Simulation summary

DFT (PBE) gives A-type lutetium oxide (P-3m1, no. 164) a lattice constant a of 3.564 Å, a lattice constant c of 5.763 Å, a density of 10.42 g/cm³, a mean distance to the nearest neighbour of 2.217 Å and a shortest distance between two atoms of 2.143 Å. Experiment gives Lu2O3 (Ia-3) a density of 9.4 g/cm³ (powder). DFT (PBEsol) gives an Ag atom occupying a Pt lattice site (Ag_Pt) in cubic yttrium platinum antimonide (F-43m, no. 216) (substituted fraction x = 1/16) a lattice constant a of 6.542 Å, a mean distance from the doped site to its 8 nearest neighbours of 2.873 Å and a change in volume per atom of 0.584 %. DFT (PBE) gives B3 aluminum phosphide a lattice constant a of 5.505 Å. When AlP (F-43m) is measured, a = 5.463 Å (zincblende, 300 K). DFT (PBEsol) gives Ge (P63/mmc) a lattice constant a of 2.953 Å, a lattice constant c of 9.818 Å, a density of 6.508 g/cm³, a mean distance to the nearest neighbour of 2.953 Å and a shortest distance between two atoms of 2.953 Å. Experiment gives Ge (diamond, Fd-3m) a density of 5.32 g/cm³ (298 K). DFT (PBEsol) gives tetragonal cupric oxide (P4_2/mmc, no. 131) a lattice constant a of 2.893 Å, a lattice constant c of 5.100 Å, a density of 6.189 g/cm³, a mean distance to the nearest neighbour of 1.928 Å and a shortest distance between two atoms of 1.928 Å. In experiments on CuO (tenorite, C2/c), the density is 6.4 g/cm³. DFT (PBEsol) gives a P atom occupying a Si lattice site (P_Si) (site 3 of 5) in rhombohedral Ge2Si5Sn3 (R3m, no. 160) (dopant: P, 20%) a lattice constant a of 4.159 Å, a lattice constant c of 49.12 Å, a mean distance from the doped site to its 4 nearest neighbours of 2.412 Å and a change in volume per atom of -0.388 %. r2SCAN+D3(BJ) predicts that monoclinic Mo3Se8Ta (Cm, no. 8) has a lattice constant a of 12.91 Å, a lattice constant b of 3.349 Å, a lattice constant c of 11.61 Å, a density of 7.362 g/cm³, a mean distance to the nearest neighbour of 2.532 Å and a β of the conventional cell of 98.62 °. DFT (PBEsol) gives GaAl2N3 (Cmc21) a lattice constant a of 9.401 Å, a lattice constant b of 5.426 Å and a lattice constant c of 5.062 Å.